Calculated properties

formula & symmetry & system & theory & remark & quadrupole coupling eQVzz/h of ³⁹K [MHz] & net spin on the atom (in its Voronoi cell) [electrons] \\
\hline
β-Ga$_{2}$O$_{3}$ & C2/m & K replacing Ga (K$_{Ga}$), charge -1, spin 1/2, on the Ga site with 6 O at a mean 2.00 Å, about C1 symmetry, nucleus: K with 7 O at 2.29 to 2.99 Å, part of the defect, 2.35 Å from the atom with the most spin & r²SCAN on HSE06 geometries & this charge is never the stable one & 7.07 & 0.025 \\